## GeSiN2O (P21, monoclinic)
DFT (PBEsol) results
minimum atomic pair distance r_min: 1.634 Å

## baddeleyite-type TaNO
DFT (PBEsol) results
minimum atomic pair distance r_min: 2.009 Å

## InGaAl2Sb4 (Cm, monoclinic)
DFT (PBEsol) results
minimum atomic pair distance r_min: 2.631 Å

## Fe4Co (C2/m)
DFT (PBEsol) results
remark: doubtful
minimum atomic pair distance r_min: 2.401 Å